Relaxed structures from a DFT study of interstitial Pd at the Lomer edge dislocation in Ge (Fd-3m)

They can include metastable forms and reference structures, such as a clean host or a free molecule. Learned potentials proposed many of the starting structures, and made any amorphous part.

The defect in the dipole's cell (Ge560Pd), relaxed in r2SCAN:
561
Lattice="19.962 -20.1924 -2.0262 19.9653 20.1924 1.9898 0 0 16.0607" pbc="T T T"
Ge 28.585 -6.313 -0.063
Ge 20.051 -18.034 -0.019
Ge 22.155 -16.589 -0.023
Ge 18.175 -16.546 -0.018
Ge 20.488 -12.27 -0.021
Ge 24.5 -12.267 -0.027
Ge 16.583 -12.215 -0.016
Ge 12.656 -12.092 -0.013
Ge 10.643 -10.768 -0.011
Ge 14.658 -10.768 -0.015
Ge 18.555 -10.795 -0.018
Ge 22.496 -10.818 -0.025
Ge 26.57 -10.842 -0.032
Ge 8.647 -6.778 -0.009
Ge 12.638 -6.776 -0.013
Ge 16.51 -6.612 -0.015
Ge 20.382 -6.493 -0.019
Ge 24.413 -6.454 -0.04
Ge 32.762 -6.41 -0.02
Ge 10.641 -5.478 -0.011
Ge 6.786 -5.268 -0.009
Ge 14.499 -5.268 -0.014
Ge 18.341 -5.056 -0.02
Ge 22.316 -5.029 -0.027
Ge 34.859 -4.969 -0.028
Ge 26.358 -4.915 -0.041
Ge 9.393 -1.314 -0.011
Ge 11.883 -1.313 -0.012
Ge 5.639 -0.823 -0.006
Ge 15.635 -0.819 -0.017
Ge 1.613 -0.746 -0.003
Ge 19.657 -0.74 -0.018
Ge 23.678 -0.667 -0.009
Ge 37.507 -0.692 -0.035
Ge 27.722 -0.49 0.001
Ge 33.417 -0.537 -0.005
Ge 30.838 -4.807 0.051
Ge 19.69 -19.443 1.988
Ge 22.335 -15.154 1.985
Ge 18.357 -15.13 1.99
Ge 20.394 -13.696 1.986
Ge 24.425 -13.734 1.981
Ge 16.514 -13.586 1.991
Ge 10.644 -9.432 1.997
Ge 14.658 -9.429 1.993
Ge 18.553 -9.402 1.991
Ge 22.496 -9.364 1.982
Ge 26.573 -9.328 1.971
Ge 30.61 -9.33 1.973
Ge 8.632 -8.108 1.999
Ge 12.654 -8.106 1.995
Ge 16.581 -7.983 1.992
Ge 20.479 -7.921 1.988
Ge 24.496 -7.912 1.975
Ge 28.587 -7.795 1.985
Ge 10.641 -4.176 1.996
Ge 6.871 -3.908 1.999
Ge 14.414 -3.907 1.994
Ge 18.16 -3.64 1.988
Ge 22.139 -3.597 1.983
Ge 26.246 -3.479 1.98
Ge 34.974 -3.5 1.978
Ge 30.668 -3.22 1.995
Ge 8.87 -2.6 1.997
Ge 12.412 -2.602 1.995
Ge 5.196 -2.22 2.002
Ge 16.087 -2.218 1.989
Ge 20.033 -2.151 1.986
Ge 24.045 -2.097 1.988
Ge 37.164 -2.111 1.972
Ge 28.226 -1.968 1.951
Ge 33.017 -1.961 1.996
Ge 8.274 1.972 1.999
Ge 13.006 1.972 1.993
Ge 4.108 2.114 2.003
Ge 17.172 2.115 1.99
Ge 21.186 2.165 1.992
Ge 25.121 2.247 2.008
Ge 36.07 2.227 1.978
Ge 28.832 2.603 1.981
Ge 32.374 2.591 1.974
Ge 10.64 3.241 1.996
Ge 6.303 3.498 1.998
Ge 14.976 3.496 1.993
Ge 19.086 3.605 1.992
Ge 23.057 3.659 1.998
Ge 26.826 3.905 1.985
Ge 34.378 3.898 1.975
Ge 30.606 4.173 1.98
Ge 8.62 7.83 1.995
Ge 12.673 7.825 1.995
Ge 16.759 7.913 1.992
Ge 20.767 7.919 1.989
Ge 24.668 7.978 1.984
Ge 28.597 8.1 1.982
Ge 10.648 9.334 1.994
Ge 14.692 9.333 1.996
Ge 18.758 9.367 1.991
Ge 22.697 9.397 1.985
Ge 26.593 9.422 1.983
Ge 24.743 13.579 1.983
Ge 16.861 13.728 1.994
Ge 20.876 13.695 1.989
Ge 22.91 15.132 1.986
Ge 18.942 15.156 1.99
Ge 20.051 -18.034 3.995
Ge 22.155 -16.589 3.992
Ge 18.175 -16.547 3.997
Ge 20.488 -12.269 3.994
Ge 24.501 -12.264 3.986
Ge 16.582 -12.216 4
Ge 12.656 -12.092 4.003
Ge 10.643 -10.768 4.005
Ge 14.659 -10.768 4.001
Ge 18.554 -10.796 3.998
Ge 22.496 -10.817 3.989
Ge 26.571 -10.837 3.981
Ge 8.647 -6.777 4.006
Ge 12.639 -6.775 4.002
Ge 16.514 -6.611 4
Ge 20.387 -6.492 3.994
Ge 24.422 -6.447 3.985
Ge 28.56 -6.281 3.993
Ge 32.672 -6.313 3.982
Ge 10.642 -5.477 4.004
Ge 6.784 -5.268 4.006
Ge 14.502 -5.268 4.001
Ge 18.347 -5.058 3.995
Ge 22.327 -5.031 3.99
Ge 34.829 -4.962 3.984
Ge 26.389 -4.944 3.986
Ge 30.624 -4.764 3.995
Ge 9.396 -1.313 4.004
Ge 11.887 -1.314 4.003
Ge 5.638 -0.823 4.01
Ge 15.645 -0.822 3.998
Ge 1.611 -0.746 4.012
Ge 19.676 -0.745 3.995
Ge 23.712 -0.686 3.997
Ge 37.502 -0.692 3.98
Ge 27.828 -0.561 3.977
Ge 33.41 -0.543 3.995
Ge 7.865 0.555 4.007
Ge 13.417 0.555 4
Ge 3.765 0.695 4.011
Ge 17.519 0.696 3.996
Ge 21.556 0.753 3.995
Ge 25.593 0.825 3.993
Ge 35.631 0.83 3.986
Ge 29.359 1.307 3.985
Ge 31.854 1.308 3.986
Ge 10.642 4.777 4.003
Ge 6.435 4.961 4.006
Ge 14.851 4.957 4.001
Ge 18.915 5.036 3.999
Ge 22.889 5.068 4.003
Ge 26.746 5.266 3.991
Ge 34.468 5.261 3.983
Ge 30.61 5.473 3.988
Ge 8.592 6.311 4.004
Ge 12.694 6.307 4.003
Ge 16.826 6.45 4.001
Ge 20.853 6.498 4
Ge 24.734 6.609 3.993
Ge 28.612 6.771 3.99
Ge 32.606 6.771 3.985
Ge 14.711 10.819 4.016
Ge 18.765 10.817 4
Ge 22.701 10.79 3.993
Ge 26.595 10.761 3.991
Ge 24.672 12.209 3.991
Ge 12.705 12.321 4.027
Ge 16.767 12.264 4.003
Ge 20.773 12.269 3.996
Ge 23.09 16.55 3.994
Ge 19.115 16.591 3.998
Ge 21.216 18.038 3.994
Ge 19.689 -19.443 6.002
Ge 22.336 -15.153 5.999
Ge 18.358 -15.129 6.003
Ge 20.394 -13.696 6
Ge 24.426 -13.732 5.995
Ge 16.514 -13.586 6.008
Ge 10.644 -9.431 6.012
Ge 14.659 -9.428 6.008
Ge 18.555 -9.401 6.005
Ge 22.496 -9.366 5.997
Ge 26.569 -9.335 5.991
Ge 30.608 -9.33 5.99
Ge 8.631 -8.107 6.014
Ge 12.654 -8.105 6.01
Ge 16.583 -7.981 6.007
Ge 20.482 -7.919 6.002
Ge 24.496 -7.915 5.993
Ge 28.582 -7.817 5.993
Ge 10.642 -4.176 6.011
Ge 6.87 -3.907 6.013
Ge 14.416 -3.907 6.009
Ge 18.165 -3.641 6.003
Ge 22.147 -3.598 5.999
Ge 26.262 -3.488 5.997
Ge 34.958 -3.496 5.991
Ge 30.618 -3.235 6.003
Ge 8.871 -2.6 6.011
Ge 12.414 -2.602 6.011
Ge 5.194 -2.22 6.016
Ge 16.091 -2.219 6.005
Ge 20.04 -2.154 6.002
Ge 24.06 -2.107 6.001
Ge 37.155 -2.112 5.986
Ge 28.236 -1.968 5.993
Ge 32.989 -1.968 5.995
Ge 8.274 1.971 6.014
Ge 13.01 1.97 6.007
Ge 4.108 2.114 6.018
Ge 17.179 2.113 6.004
Ge 21.199 2.157 6.002
Ge 25.153 2.22 6.002
Ge 36.069 2.226 5.992
Ge 28.835 2.596 5.995
Ge 32.38 2.595 5.994
Ge 10.64 3.241 6.01
Ge 6.303 3.498 6.013
Ge 14.98 3.494 6.008
Ge 19.095 3.6 6.004
Ge 23.077 3.641 6.003
Ge 26.833 3.902 5.997
Ge 34.382 3.902 5.993
Ge 30.608 4.17 5.995
Ge 8.618 7.831 6.011
Ge 12.669 7.828 6.009
Ge 16.761 7.91 6.013
Ge 20.765 7.922 6.006
Ge 24.669 7.979 6
Ge 28.598 8.1 5.998
Ge 10.641 9.339 6.009
Ge 14.696 9.326 6.019
Ge 18.756 9.368 6.008
Ge 22.697 9.397 6.001
Ge 26.594 9.423 5.999
Ge 24.739 13.58 5.998
Ge 16.839 13.735 6.009
Ge 20.867 13.698 6.004
Ge 22.904 15.132 6.001
Ge 18.928 15.157 6.004
Ge 20.051 -18.034 8.009
Ge 22.155 -16.589 8.005
Ge 18.175 -16.546 8.009
Ge 20.487 -12.27 8.009
Ge 24.501 -12.265 8.003
Ge 16.582 -12.215 8.015
Ge 12.656 -12.092 8.017
Ge 10.643 -10.768 8.019
Ge 14.658 -10.768 8.015
Ge 18.554 -10.796 8.013
Ge 22.496 -10.819 8.004
Ge 26.57 -10.838 8.001
Ge 8.647 -6.777 8.021
Ge 12.639 -6.775 8.017
Ge 16.514 -6.611 8.015
Ge 20.388 -6.492 8.009
Ge 24.421 -6.449 8.002
Ge 28.557 -6.299 8.005
Ge 32.668 -6.313 7.996
Ge 10.642 -5.477 8.019
Ge 6.783 -5.268 8.021
Ge 14.502 -5.268 8.017
Ge 18.348 -5.057 8.011
Ge 22.327 -5.032 8.008
Ge 26.393 -4.952 8.003
Ge 34.825 -4.961 7.996
Ge 30.615 -4.774 8.006
Ge 9.396 -1.313 8.019
Ge 11.887 -1.314 8.018
Ge 5.638 -0.823 8.024
Ge 15.645 -0.822 8.012
Ge 1.61 -0.746 8.026
Ge 19.676 -0.745 8.01
Ge 23.716 -0.69 8.008
Ge 37.5 -0.692 7.993
Ge 27.828 -0.557 8.006
Ge 33.398 -0.552 8
Ge 7.864 0.555 8.021
Ge 13.417 0.555 8.014
Ge 3.764 0.695 8.025
Ge 17.52 0.695 8.011
Ge 21.559 0.751 8.009
Ge 25.594 0.823 8.01
Ge 35.625 0.826 7.996
Ge 29.361 1.309 8.005
Ge 31.855 1.308 8.003
Ge 10.642 4.777 8.018
Ge 6.435 4.961 8.021
Ge 14.851 4.957 8.014
Ge 18.919 5.031 8.01
Ge 22.895 5.061 8.007
Ge 26.747 5.262 8.005
Ge 34.469 5.261 8.001
Ge 30.609 5.47 8.003
Ge 8.591 6.311 8.018
Ge 12.691 6.308 8.016
Ge 16.831 6.443 8.014
Ge 20.858 6.492 8.009
Ge 24.736 6.607 8.006
Ge 28.611 6.768 8.005
Ge 32.605 6.77 8
Ge 14.691 10.843 8.016
Ge 18.759 10.82 8.014
Ge 22.698 10.792 8.008
Ge 26.594 10.763 8.006
Ge 24.67 12.21 8.006
Ge 16.758 12.269 8.015
Ge 20.769 12.27 8.01
Ge 12.677 12.363 8.015
Ge 23.087 16.55 8.009
Ge 19.108 16.591 8.012
Ge 21.211 18.037 8.009
Ge 19.693 -19.442 10.017
Ge 22.334 -15.156 10.013
Ge 18.355 -15.131 10.019
Ge 20.393 -13.698 10.016
Ge 24.423 -13.737 10.008
Ge 16.513 -13.586 10.023
Ge 10.643 -9.432 10.027
Ge 14.658 -9.428 10.023
Ge 18.554 -9.401 10.02
Ge 22.495 -9.368 10.012
Ge 26.573 -9.332 10.011
Ge 30.608 -9.332 10.006
Ge 8.631 -8.108 10.028
Ge 12.653 -8.106 10.025
Ge 16.581 -7.982 10.022
Ge 20.481 -7.92 10.017
Ge 24.495 -7.917 10.009
Ge 28.585 -7.805 10.025
Ge 10.641 -4.176 10.027
Ge 6.87 -3.907 10.028
Ge 14.414 -3.906 10.024
Ge 18.161 -3.64 10.018
Ge 22.14 -3.597 10.014
Ge 26.251 -3.492 10.011
Ge 34.967 -3.499 10.004
Ge 30.631 -3.242 10.015
Ge 8.87 -2.6 10.026
Ge 12.412 -2.602 10.026
Ge 5.195 -2.22 10.032
Ge 16.087 -2.218 10.021
Ge 20.034 -2.151 10.018
Ge 24.051 -2.103 10.018
Ge 37.16 -2.111 10
Ge 28.233 -1.983 10.01
Ge 32.997 -1.972 10.005
Ge 8.273 1.971 10.029
Ge 13.007 1.971 10.021
Ge 4.107 2.113 10.033
Ge 17.174 2.114 10.017
Ge 21.19 2.163 10.012
Ge 25.138 2.229 10.01
Ge 36.071 2.228 9.999
Ge 28.833 2.598 10.013
Ge 32.378 2.593 10.013
Ge 10.64 3.24 10.024
Ge 6.303 3.497 10.028
Ge 14.977 3.494 10.021
Ge 19.09 3.602 10.017
Ge 23.068 3.647 10.014
Ge 26.829 3.902 10.012
Ge 34.38 3.9 10.009
Ge 30.607 4.17 10.011
Ge 8.618 7.831 10.025
Ge 12.67 7.827 10.023
Ge 16.76 7.91 10.017
Ge 20.767 7.918 10.016
Ge 24.668 7.978 10.013
Ge 28.597 8.099 10.011
Ge 10.643 9.339 10.024
Ge 14.694 9.329 10.015
Ge 18.757 9.365 10.019
Ge 22.696 9.396 10.014
Ge 26.593 9.422 10.012
Ge 24.739 13.58 10.013
Ge 16.836 13.736 10.022
Ge 20.866 13.698 10.018
Ge 22.903 15.132 10.016
Ge 18.926 15.157 10.019
Ge 20.051 -18.034 12.025
Ge 22.155 -16.589 12.022
Ge 18.173 -16.548 12.026
Ge 20.486 -12.271 12.024
Ge 24.497 -12.271 12.015
Ge 16.583 -12.214 12.03
Ge 12.656 -12.091 12.033
Ge 10.642 -10.768 12.035
Ge 14.658 -10.768 12.031
Ge 18.555 -10.795 12.028
Ge 22.495 -10.82 12.019
Ge 26.565 -10.85 12.009
Ge 8.647 -6.778 12.036
Ge 12.638 -6.776 12.032
Ge 16.511 -6.612 12.029
Ge 20.384 -6.492 12.023
Ge 24.42 -6.448 12.013
Ge 32.715 -6.357 11.977
Ge 28.574 -6.273 12.045
Ge 10.641 -5.477 12.034
Ge 6.785 -5.268 12.036
Ge 14.5 -5.268 12.032
Ge 18.342 -5.057 12.027
Ge 22.319 -5.029 12.024
Ge 34.847 -4.969 12.006
Ge 26.377 -4.932 12.033
Ge 30.704 -4.816 11.993
Ge 9.393 -1.313 12.034
Ge 11.884 -1.313 12.033
Ge 5.639 -0.823 12.039
Ge 15.636 -0.819 12.026
Ge 1.613 -0.746 12.041
Ge 19.661 -0.739 12.022
Ge 23.684 -0.672 12.015
Ge 37.507 -0.691 12.006
Ge 27.787 -0.531 11.982
Ge 33.42 -0.537 11.995
Ge 7.864 0.556 12.037
Ge 13.412 0.556 12.029
Ge 3.765 0.695 12.04
Ge 17.509 0.699 12.024
Ge 21.539 0.762 12.018
Ge 25.567 0.838 12.017
Ge 35.637 0.833 12.005
Ge 29.353 1.308 12.023
Ge 31.85 1.301 12.021
Ge 10.642 4.776 12.031
Ge 6.434 4.959 12.035
Ge 14.851 4.956 12.028
Ge 18.916 5.034 12.025
Ge 22.892 5.062 12.022
Ge 26.744 5.265 12.018
Ge 34.467 5.261 12.016
Ge 30.609 5.473 12.017
Ge 8.591 6.309 12.031
Ge 12.694 6.305 12.028
Ge 16.827 6.448 12.026
Ge 20.855 6.494 12.024
Ge 24.733 6.608 12.02
Ge 28.61 6.769 12.019
Ge 32.605 6.771 12.015
Ge 14.705 10.825 12.018
Ge 18.764 10.817 12.026
Ge 22.7 10.79 12.021
Ge 26.594 10.761 12.02
Ge 24.671 12.209 12.02
Ge 12.698 12.33 12.009
Ge 16.764 12.264 12.026
Ge 20.772 12.269 12.024
Ge 23.089 16.55 12.024
Ge 19.111 16.591 12.027
Ge 21.213 18.038 12.024
Ge 19.693 -19.442 14.033
Ge 22.335 -15.155 14.03
Ge 18.356 -15.131 14.035
Ge 20.393 -13.697 14.031
Ge 24.425 -13.735 14.026
Ge 16.514 -13.586 14.038
Ge 10.644 -9.432 14.042
Ge 14.658 -9.428 14.038
Ge 18.554 -9.4 14.035
Ge 22.494 -9.368 14.026
Ge 26.566 -9.349 14.014
Ge 30.612 -9.348 14.014
Ge 8.631 -8.107 14.044
Ge 12.654 -8.106 14.04
Ge 16.581 -7.981 14.037
Ge 20.481 -7.918 14.033
Ge 24.497 -7.92 14.016
Ge 28.584 -7.843 14.014
Ge 10.635 -4.177 14.042
Ge 6.87 -3.908 14.043
Ge 14.402 -3.907 14.039
Ge 18.132 -3.639 14.033
Ge 22.071 -3.596 14.029
Ge 35.016 -3.512 14.02
Ge 26.087 -3.438 14.01
Ge 31.003 -3.394 14.021
Ge 8.867 -2.6 14.042
Ge 12.404 -2.602 14.041
Ge 5.197 -2.22 14.047
Ge 16.068 -2.216 14.035
Ge 19.99 -2.147 14.032
Ge 23.929 -2.074 14.034
Ge 37.187 -2.112 14.015
Ge 33.11 -1.934 14.024
Ge 27.97 -1.845 14.041
Ge 8.273 1.972 14.044
Ge 13.006 1.972 14.037
Ge 4.107 2.114 14.048
Ge 17.172 2.115 14.033
Ge 21.188 2.163 14.031
Ge 25.134 2.234 14.03
Ge 36.067 2.225 14.018
Ge 28.828 2.604 14.027
Ge 32.374 2.59 14.027
Ge 10.639 3.241 14.04
Ge 6.303 3.498 14.043
Ge 14.976 3.496 14.037
Ge 19.087 3.604 14.034
Ge 23.065 3.65 14.031
Ge 26.824 3.906 14.027
Ge 34.377 3.898 14.024
Ge 30.606 4.171 14.024
Ge 8.619 7.827 14.038
Ge 12.673 7.822 14.036
Ge 16.759 7.911 14.034
Ge 20.767 7.919 14.032
Ge 24.668 7.977 14.028
Ge 28.596 8.099 14.027
Ge 10.648 9.329 14.033
Ge 14.693 9.33 14.032
Ge 18.757 9.366 14.034
Ge 22.696 9.396 14.029
Ge 26.592 9.422 14.028
Ge 24.741 13.579 14.027
Ge 16.852 13.73 14.034
Ge 20.873 13.695 14.032
Ge 22.908 15.132 14.031
Ge 18.936 15.155 14.033
Pd 28.799 -3.976 14.898
Ge 13.411 0.557 16.046
Ge 17.507 0.699 16.043
Ge 21.533 0.762 16.045
Ge 35.636 0.832 16.031
Ge 29.338 1.309 16.033
Ge 31.839 1.296 16.03
Ge 10.642 4.777 16.048
Ge 14.851 4.957 16.045
Ge 18.915 5.035 16.042
Ge 22.891 5.063 16.041
Ge 26.744 5.264 16.037
Ge 34.468 5.262 16.03
Ge 30.608 5.472 16.032
Ge 8.592 6.31 16.048
Ge 12.694 6.307 16.047
Ge 16.826 6.449 16.044
Ge 20.855 6.494 16.042
Ge 24.733 6.608 16.037
Ge 28.61 6.769 16.035
Ge 32.605 6.77 16.03
Ge 14.704 10.826 16.041
Ge 18.764 10.817 16.043
Ge 22.7 10.79 16.037
Ge 26.594 10.761 16.036
Ge 24.671 12.209 16.036
Ge 12.692 12.331 16.022
Ge 16.766 12.265 16.043
Ge 20.773 12.269 16.04
Ge 23.095 16.549 16.039
Ge 19.13 16.588 16.042
Ge 21.223 18.038 16.039
Ge 7.864 0.556 16.052
Ge 3.765 0.695 16.056
Ge 25.536 0.872 16.064
Ge 6.435 4.96 16.051
